{"formula": "Co3NiSi8", "sg": "C2/m", "case": "-1% biaxial strain in the (001) plane", "xc": "GFN1-xTB (tight binding)", "strain-induced change in total energy [meV atom⁻¹]": 1.351, "⟨σ∥⟩ (tension positive) [GPa]": -1.608}